The reaction Ga-O + H2 → Ga-H + H-O of one molecule with one Ga-O bond in Ga2O3 in non-crystalline form (at one 1.78 Å bond picked for a low transition state and for a low product, with the attacked Ga bonded to 4 O, and the leaving O to 2 Ga at an angle of 140° to the bond, at the transition state) was studied in r2SCAN+rVV10 (remark: a learned potential made the glass; reducing the cations instead may be far more favourable; the attacked bond doesn't fully break), where its Bader charge of the attacked Ga equals 1.94 e, its Bader charge of the leaving O equals -1.25 e, its Bader charge of the molecule's attacking H equals -0.40 e and its Bader charge of the transferred H equals 0.40 e.